Simulation summary

GGA-PBE predicts that KAg11V4O16 (Pbca) has a volume per atom of 15.2 Å3/atom.